DFT results

We ran DFT-r2SCAN on Ag₃Ti₂ (space group I4/mmm, tetragonal) (without spin polarization) and found that its density is 8.11 g/cm³, its cohesive energy is 3.64 eV/atom and its states at Fermi level is 0.34 per eV per atom.
We ran DFT-r2SCAN on GaKO₂ (space group I4̄2d, tetragonal) and found that its density is 3.88 g/cm³, its energy above competing phases is -137 meV/atom and its cohesive energy is 4.36 eV/atom. Measurements on GaKO2 (Pbca) find a density of 3.78 g/cm³.
When MgPd₃Ti₄ (space group P4/mmm, tetragonal) is calculated with DFT-r2SCAN, the density is 7.00 g/cm³, the energy above competing phases is 2 meV/atom, the cohesive energy is 4.62 eV/atom and the states at Fermi level is 0.65 per eV per atom.
When Al₅Ba₂ (space group Cmcm, orthorhombic) is calculated with DFT-PBE, the density is 3.42 g/cm³, the energy above competing phases is 50 meV/atom, the cohesive energy is 3.19 eV/atom and the states at Fermi level is 0.68 per eV per atom.
When C₂KLiN₂O₂ (space group C2/m, monoclinic) is calculated with DFT-r2SCAN, the density is 1.88 g/cm³ and the cohesive energy is 5.16 eV/atom.
We ran DFT-r2SCAN on FO₄ThV (space group Pnma, orthorhombic) and found that its density is 5.51 g/cm³, its energy above competing phases is -33 meV/atom and its cohesive energy is 6.71 eV/atom.
When CrF3 (space group P6322) is calculated with r²SCAN+U, the density is 4.11 g/cm³ and the energy above competing phases is 21 meV/atom. Measurements on CrF3 (rhombohedral, R-3c) find a density of 3.8 g/cm³.
We ran DFT-r2SCAN on B₆NpUW (space group Pbam, orthorhombic) and found that its density is 12.29 g/cm³, its energy above competing phases is 2 meV/atom, its cohesive energy is 6.67 eV/atom and its states at Fermi level is 0.28 per eV per atom.
When Cs₄Pb₄Sn₅ (space group I4mm, tetragonal) is calculated with DFT-PBE, the density is 5.20 g/cm³, the energy above competing phases is -4 meV/atom and the cohesive energy is 2.58 eV/atom.
We ran DFT-r2SCAN on TlAl2ClF6 (space group P4bm) and found that its density is 4.73 g/cm³, its energy above competing phases is 63 meV/atom and its cohesive energy is 4.85 eV/atom.
We ran DFT-r2SCAN on β-CdO₆P₂ and found that its density is 3.83 g/cm³, its energy above competing phases is 19 meV/atom and its cohesive energy is 4.92 eV/atom. Experiment gives CdO6P2 (P212121) a density of 3.88 g/cm³ (orthorhombic, X-ray diffraction).
We ran DFT-r2SCAN on AcCo₂Ge₂ (space group I4/mmm, tetragonal) and found that its density is 8.76 g/cm³, its cohesive energy is 4.61 eV/atom and its states at Fermi level is 0.566 per eV per atom.
We ran DFT-r2SCAN on Ag2PdCl4 (space group Cmce) and found that its density is 4.66 g/cm³, its energy above competing phases is 2 meV/atom and its cohesive energy is 2.80 eV/atom.
When Gd₃Ru₂Si₃ (space group Cmcm, orthorhombic) is calculated with DFT-r2SCAN, the density is 8.01 g/cm³, the energy above competing phases is 18 meV/atom, the cohesive energy is 5.67 eV/atom and the states at Fermi level is 0.33 per eV per atom.
When B₂GaV₂ (space group Pmmn, orthorhombic) is calculated with DFT-r2SCAN, the density is 6.33 g/cm³, the energy above competing phases is 112 meV/atom, the cohesive energy is 5.53 eV/atom and the states at Fermi level is 0.41 per eV per atom.
We ran DFT-PBE on F₆K₂NaY double perovskite and found that its density is 2.87 g/cm³, its energy above competing phases is 28 meV/atom and its cohesive energy is 4.70 eV/atom.
When CeCoSi (space group Pnma) is calculated with DFT-r2SCAN, the density is 7.46 g/cm³, the cohesive energy is 5.07 eV/atom and the states at Fermi level is 0.605 per eV per atom.
We ran DFT-r2SCAN on Re₃RuSiV₃ (space group R3̄m, rhombohedral) (without spin polarization) and found that its density is 12.99 g/cm³, its cohesive energy is 6.38 eV/atom and its states at Fermi level is 0.33 per eV per atom.
We ran DFT-r2SCAN on Cs₂FeO₅V (space group P2₁, monoclinic) and found that its density is 3.99 g/cm³, its energy above competing phases is 15 meV/atom and its cohesive energy is 5.01 eV/atom.
We ran r²SCAN+rVV10 on As₃Cu₂PtSr₃ (space group P6̄2m, hexagonal) and found that its density is 6.63 g/cm³, its cohesive energy is 4.27 eV/atom and its states at Fermi level is 0.177 per eV per atom.
We ran r²SCAN+rVV10 on As₄BaGdTh₂ (space group R3̄m, rhombohedral) and found that its density is 7.67 g/cm³, its energy above competing phases is 6 meV/atom, its cohesive energy is 5.57 eV/atom and its states at Fermi level is 0.26 per eV per atom.
When NaBH4S4 (space group Cc) is calculated with DFT-r2SCAN, the density is 1.55 g/cm³ and the cohesive energy is 3.31 eV/atom.
When BaFeH₇K (space group P4̄, tetragonal) (without spin polarization) is calculated with DFT-r2SCAN, the density is 3.11 g/cm³ and the cohesive energy is 2.72 eV/atom.
When NaRuBrF5 (space group P-1) is calculated with r²SCAN+rVV10, the density is 3.80 g/cm³ and the cohesive energy is 3.76 eV/atom.
When NaRhP (space group P4/nmm) is calculated with r²SCAN+rVV10, the density is 5.03 g/cm³, the cohesive energy is 4.17 eV/atom and the states at Fermi level is 0.631 per eV per atom.
When CaFe₂O₁₀Zn₇ (space group Cm, monoclinic) is calculated with DFT-r2SCAN, the density is 5.16 g/cm³, the energy above competing phases is 89 meV/atom, the cohesive energy is 4.18 eV/atom and the states at Fermi level is 0.26 per eV per atom.
We ran PBE+U on NiO (space group Fm3̄m, cubic) and found that its density is 6.46 g/cm³. As measured, it has a density of 6.67 g/cm³ (bunsenite).
When UIr2Si2 (space group P4/nmm) is calculated with DFT-PBE, the density is 13.48 g/cm³, the energy above competing phases is -78 meV/atom, the cohesive energy is 6.81 eV/atom and the states at Fermi level is 1.34 per eV per atom.
We ran DFT-PBE on DyPtSi (space group P63/mmc) and found that its density is 10.65 g/cm³, its energy above competing phases is 51 meV/atom and its states at Fermi level is 0.86 per eV per atom.
When Li₂Mg₃Te₄ (space group I4̄2m, tetragonal) (without spin polarization) is calculated with r²SCAN+rVV10, the density is 3.65 g/cm³ and the cohesive energy is 3.06 eV/atom.
We ran DFT-r2SCAN on orthorhombic BaBr₂ (space group Pnma, orthorhombic) and found that its density is 4.76 g/cm³ and its cohesive energy is 4.11 eV/atom. Experimentally, it has a density of 4.78 g/cm³ (298 K) and a cohesive energy of 283.2 kcal/mol (298 K).
When NaOH·3H2O (space group Cm) is calculated with DFT-r2SCAN, the density is 1.56 g/cm³, the energy above competing phases is 23 meV/atom and the cohesive energy is 3.54 eV/atom.